Computed values

We ran one-shot HSE06 on r²SCAN+rVV10 orbitals and geometries on a free-standing rutile (P42/mnm) TiO<sub>2</sub>(110) slab with 6 cation layers (uncovered surfaces) (remark: not checked against measurements; these methods wrongly put other TiO2 phases below rutile) and found that its energy relative to the bulk rutile (P42/mnm) phase is 98.2 meV per cation.